Simulation summary

Task: estimate the r2SCAN with HSE06 band edges result for an O vacancy defect in monoclinic Pb3GeO5 [P21] (2a site at (0.12, 0.69, 0.89)).
Answer: ZPL energy for hole capture by the +1 charge state 1.66 eV, Franck–Condon shift for hole capture at charge +1 0.93 eV, mean phonon energy of the q → q + 1 hole-capture transition with q = +1 27 meV, classical barrier for nonradiative hole capture in charge state +1 0.14 eV, PL band maximum ħω_max for radiative capture of a VBM hole in charge state +1 0.73 eV and emission FWHM at 300 K for hole capture in charge state +1 0.54 eV

Q: What does HSE give for monoclinic NiMn2O6 [C2/m]?
A: The calculated monolayer energy gap is 3.29 eV.

Task: estimate the r2SCAN+U result for the (20-1) surface of monoclinic Ca2CrVO7 [Cm] (2 O termination above O, from the bulk band edges).
Answer: ionization energy 5.51 eV

Q: What does HSE give for an O vacancy defect in monoclinic Tb3ONSe2 [C2/m] (remark: further charges may be stable; 4f levels left out)?
A: The (2+/+) charge transition level above the VBM is 1.74 eV, the (2+/+) charge transition level below the CBM is 1.20 eV, the (+/0) charge transition level above the VBM is 2.39 eV and the (+/0) charge transition level below the CBM is 0.55 eV.

Task: estimate the r2SCAN with HSE06 band edges result for O-site F in normal spinel Mg2TiO4.
Answer: number of singly occupied orbitals in the +1 charge state 0.00, number of singly occupied orbitals in the 0 charge state 1 and number of singly occupied orbitals in the -1 charge state 0.00

Task: estimate the r2SCAN+U result for a neutral O vacancy in alpha-Sr2VO4 [I4/mmm] (site 4c at 0 0.5 0, O-rich).
Answer: ΔM_net 0.0 μ_B

Task: estimate the r²SCAN result for the (0001) surface of Ce5AgSn3 [P63/mcm] (ending in half a plane of Ce2Ag over Ce3Sn3).
Answer: outward displacement of the outermost Ce atoms relative to the slab centre -0.09 Å and outward displacement of the outermost Ag atoms relative to the slab centre 0.10 Å

Task: estimate the r²SCAN result for Pd migration by the interstitial mechanism in Si3N4 (β-phase, charge 0) (remark: this method missed its lab check).
Answer: Em along [0 0 1] 0.27 eV

Task: estimate the r²SCAN result for the (001) surface of tetragonal CrPd5As [P4/mmm] (a half layer of As termination above 2 Pd).
Answer: surface formation energy 1.21 J/m^2

Task: estimate the r2SCAN+rVV10 result for a neutral Se vacancy defect in monoclinic Cd2Zn2TeSe3 [C2] (Wyck. 2b, frac. coords. 0 0.74 0.5, Se-rich environment).
Answer: formation energy E_f 3.12 eV

Task: estimate the r2SCAN+rVV10 with HSE06 band edges result for Er on Sb's site in orthorhombic Sb2Se3 [Pnma] (site 4c at 0.03 0.25 0.17, in the growth that favours it most).
Answer: formation energy at the VBM for charge state +2 -0.14 eV, formation energy at the VBM for charge state +1 0.38 eV, formation energy at the VBM for charge state 0 0.35 eV, formation energy at the VBM for charge state -1 1.95 eV and formation energy at the VBM for charge state -2 2.85 eV

Task: estimate the r²SCAN result for the (011) surface of MoFe2B4 [Immm] (ending in Mo over Fe and, on the other side, ending in Fe over B).
Answer: averaged surface energy E_surf 3.00 J/m^2 and average isotropic surface stress (positive = tensile) -0.7 N/m

Q: What does r2SCAN+rVV10 with HSE06 band edges give for Zn-site Co in tetragonal CuZn2AlTe4 [I-42m]?
A: The (0/−) charge transition level above the VBM is 1.29 eV and the (0/−) charge transition level below the CBM is 0.97 eV.

Q: What does r²SCAN give for the (001) surface of tetragonal LaFe2P2 [I4/mmm] (a half layer of La termination above P)?
A: The outward displacement of the outermost La atoms relative to the slab centre is -0.43 Å.

Task: estimate the DD-RSH-CAM result for W-site Ni in monoclinic Sr2CaWO6 [P21/c].
Answer: (3−/4−) charge transition level above the VBM 3.67 eV and (3−/4−) charge transition level below the CBM 2.33 eV

Task: estimate the r²SCAN result for a dilute La impurity in L12 FeNi3 [Pm-3m] (remark: it replaces Fe).
Answer: solution energy referenced to the solute chemical potential at saturation 2.80 eV and solute relaxation volume 16.1 Å³ per solute atom